First-principles data

At the DFT (PBEsol) level, Mg2Cd2ZnTe5 in I-4m2 shows an elastic stiffness coefficient c13 of 34.64 GPa, an elastic stiffness coefficient c33 of 53.09 GPa, an elastic stiffness coefficient c44 of 18.82 GPa and an isotropic Poisson ratio (VRH) of 0.344.
At the DFT (r2SCAN) level, a (110)-oriented surface of NiCoZrHf in Amm2, #38 (5.0 Å film) shows a density of states within about 0.2 eV of the Fermi energy of 0.871 states/eV per atom.
According to SOGGA, Ir12V3Sc in Im-3m, #229 has a formation energy from the elements of -0.5 eV per atom.
At the DFT (r2SCAN) level, Ga8As3PSb4 in R-3m shows a cell volume per atom of 21 A^3/atom.
According to DFT (PBEsol), a neutral Pt-on-Fe antisite (next to 13 Fe and 1 Pt) in Fe8Pt in I4/mmm (27-atom cell, Fe-rich) (remark: doubtful) has a formation energy of -0.1 eV.
According to DFT (r2SCAN), a Zr dopant on a Ta site in Au5Ta in Amm2, #38 (1 in 6) has a density of states within about 0.4 eV of the Fermi energy of 0.483 states/eV per atom.
At the DFT (r2SCAN) level, a neutral C interstitial in Ti3Pd2Al2 in R-3m (28-atom cell) shows a largest displacement magnitude among host-lattice atoms of 0.399 Å.
At the DFT (PBEsol) level, a (11-20)-oriented surface of CuCo5 in P-6m2, #187 (4.9 Å film) shows a density of states within about 0.2 eV of the Fermi energy of 1.120 states/eV per atom, a spin polarisation near the Fermi level of -68.69 % and a maximum local spin moment of 1.903 μB.
According to DFT (r2SCAN), a Pb dopant on an In site (site 1 of 2) in In3Sr9O2 in P-3, #147 (1 in 9) has a cell parameter a of 7.472 Å, a lattice parameter c of 9.164 Å, an avg. dopant–NN distance (12 neighbors) of 3.717 Å and a relative change in volume per atom of -0.301 %.
At the hybrid DFT (HSE06) level, SnFeMnTa in F-43m, #216 (remark: doubtful: the k-points may have missed a band edge, or a crossing of bands) shows a calculated band gap of 1.6 eV.
At the vdW-DF-cx level, InTaO4 in C2/m (remark: doubtful: it includes the strain energy of another functional's geometry) shows a formation energy from the elements of -2.4 eV per atom.
According to DFT (r2SCAN), the neutral Hf self-interstitial in AlAuHf in F-43m, #216 (48-atom cell, from the pure elements) (remark: doubtful) has a formation energy of 2.2 eV.
At the EV93 level, a neutral Nb vacancy (10-fold site) in Nb4Sn3 in I4/mmm (35-atom cell) shows a density of states within about 0.4 eV of the Fermi energy of 0.594 states/eV per atom.
According to hybrid DFT (HSE06), a neutral Pt-on-Se antisite (site 1 of 4) in Pt4SSe4Te3 in Pm (24-atom cell, from the pure elements) (remark: doubtful: it includes the strain energy of another functional's geometry) has a formation energy of 1.0 eV.
At the DFT (r2SCAN) level, a (110)-oriented surface of InIrY2 in P4/mmm, #123 (7.3 Å film) shows a density of states within about 0.2 eV of the Fermi energy of 0.772 states/eV per atom.
At the WC level, Ta2PbSrO7 in C2, #5 (remark: doubtful: it includes the strain energy of another functional's geometry) shows a Sr2Ta2O7–Pb2Ta2O7 mixing energy (C2/m endmembers as reference) of -1.921 meV atom⁻¹.
According to hybrid DFT (HSE06), a (110)-oriented surface of Ga2ScN3 in Cmc21, #36 (9.7 Å film) has an IP of 5.4 eV.
At the M06-SX level, a Si dopant on a P site (next to 3 Al and 1 In) in Al2InP2Sb in P3m1, #156 (25% Si) shows a density of states within about 0.4 eV of the Fermi energy of 0.120 states/eV per atom.
At the LDA (VWN) level, a (110)-oriented surface of Sn3AsTe2 in I4/mmm, #139 (12.1 Å film) (remark: doubtful) shows a density of states within about 0.2 eV of the Fermi energy of 0.470 states/eV per atom.
According to DFT (PBEsol), In5Hf4Mg in P4/mmm, #123 has a density of states within about 0.2 eV of the Fermi energy of 0.540 states/eV per atom.
According to hybrid DFT (HSE06), a (110)-oriented surface of Co2La4Mg3 in P2/m, #10 (6.6 Å film) has a density of states within about 0.2 eV of the Fermi energy of 0.713 states/eV per atom.
At the hybrid DFT (HSE06) level, a (11-20)-oriented surface of Cu2AgNi in R-3m, #166 (6.6 Å film) (remark: doubtful: it includes the strain energy of another functional's geometry) shows a surface formation energy of 1.1 J/m2.
At the hybrid DFT (HSE06) level, WOCl4 in I4, #79 shows a calculated maximum bandgap in the neighbourhood of the Fermi energy of 2.903 eV and a calculated gap between the highest occupied and lowest unoccupied levels of 2.903 eV.
According to r2SCAN+D3(BJ), VSn2TaTe2Se6 in Pm has a cell volume per atom of 26 A^3/atom.